Relaxed structures from a DFT study of these cases:
- the reaction Zr(OCH3)* + CH3OH(g) → Zr(OCH3)2* + H* (on O) at a top Zr atom (originally bonded to 6 O) on bare monoclinic ZrO2(-111)
- a top Zr atom (originally bonded to 6 O) carrying 1 OCH3 (the surface has 1 H on its O atoms) on bare monoclinic ZrO2(-111)
- a top Zr atom (originally bonded to 6 O) carrying 2 OCH3 (the surface has 2 H on its O atoms) on bare monoclinic ZrO2(-111)

They can include metastable forms and reference structures, such as a clean host or a free molecule. Learned potentials proposed many of the starting structures, and made any amorphous part.

A slab (C2H8O74Zr36), relaxed in r2SCAN+rVV10 with the first 36 atoms held:
120
Lattice="11.9703 0 0 -4.9808 11.1149 0 0 0 27.5" pbc="T T F"
O 8.003 3.232 6
O 2.352 6.937 6
O -3.298 10.642 6
O 10.682 0.442 6.446
O 5.031 4.147 6.446
O -0.619 7.852 6.446
O 4.436 0.532 6.537
O -1.214 4.237 6.537
O 5.106 7.942 6.537
O 8.232 0.659 6.926
Zr 9.528 2.347 6.899
O 2.582 4.364 6.926
Zr 3.877 6.052 6.899
O -3.069 8.069 6.926
Zr -1.773 9.757 6.899
O 1.8 2.027 7.142
O 8.12 5.732 7.142
O 2.47 9.437 7.142
Zr 3.832 2.599 7.155
Zr -1.819 6.304 7.155
Zr 4.501 10.009 7.155
Zr 6.307 0.128 7.431
Zr 0.589 0.353 7.428
Zr 0.657 3.833 7.431
Zr 6.909 4.058 7.428
Zr 6.976 7.538 7.431
Zr 1.258 7.763 7.428
O 5.876 2.143 7.948
O 0.226 5.848 7.948
O 6.546 9.553 7.948
O -0.562 2.257 8.149
O 5.758 5.962 8.149
O 0.108 9.667 8.149
O 8.593 3.098 8.498
O 2.943 6.803 8.498
O -2.708 10.508 8.498
O 3.782 2.972 9.122
O -1.881 6.673 9.14
O 4.442 10.377 9.143
O 6.701 0.207 9.52
O 1.044 3.926 9.506
O 7.373 7.634 9.52
O 0.234 0.306 9.738
O 6.556 4.015 9.735
O 0.929 7.742 9.738
Zr -0.115 5.789 10.028
Zr 5.556 2.06 10.051
Zr 6.225 9.482 10.058
O 4.251 0.458 10.171
O -1.394 4.178 10.192
O 4.924 7.879 10.164
Zr -0.294 2.314 10.3
Zr 6.066 6.003 10.313
Zr 0.373 9.727 10.331
Zr 8.598 3.62 10.508
Zr 2.985 7.322 10.493
Zr -2.695 10.987 10.486
O 9.752 1.725 10.608
O -1.562 9.135 10.6
Zr 2.807 3.85 10.712
O 4.116 5.429 10.654
Zr 8.451 0.161 10.768
Zr -2.879 7.55 10.811
O 1.761 1.893 11.051
O 8.117 5.602 11.076
O 2.452 9.31 11.111
O 7.307 1.986 11.289
O 1.662 5.716 11.275
O -3.993 9.408 11.333
O 4.467 2.827 11.621
O -1.07 6.66 11.634
O 5.205 10.318 11.664
O 6.14 6.658 12.302
O -0.221 2.844 12.361
O 0.446 10.256 12.393
O 9.009 3.635 12.596
O 3.308 7.388 12.638
O -2.327 11.107 12.595
O 2.475 3.774 12.814
O 8.114 0.097 12.898
O -3.196 7.466 12.915
O 6.436 3.948 13.086
Zr 1.521 1.806 13.205
Zr 2.199 9.22 13.266
Zr 7.789 5.498 13.442
Zr 2.068 5.771 13.351
O 0.25 0.226 13.496
Zr 7.684 2.137 13.451
Zr -3.522 9.518 13.524
Zr 4.543 3.373 13.561
Zr -1.044 7.002 13.588
Zr 5.23 10.74 13.622
O 1 7.596 13.701
Zr -1.322 3.583 13.891
O 0.191 5.187 13.894
Zr 5.199 7.299 13.896
O -1.449 8.976 13.955
O 6.506 8.994 14.029
Zr -0.679 11.002 13.971
O 5.803 1.63 14.079
O 9.749 1.591 14.203
O 3.938 5.372 14.231
O 3.31 1.815 14.291
O -2.233 5.504 14.315
O 3.984 9.184 14.354
O 6.627 6.277 14.833
O 0.4 2.638 14.901
O 8.195 3.588 14.963
O 1.055 10.099 14.957
O -2.595 10.579 15.225
H 1.56 10.671 15.542
H 1.956 0.21 15.655
H -0.054 1.032 16.139
C 0.365 2.048 16.179
C 7.809 3.652 16.315
H 6.719 3.739 16.413
H 1.375 2.005 16.607
H 8.252 4.534 16.788
H -0.255 2.635 16.867
H 8.138 2.755 16.858
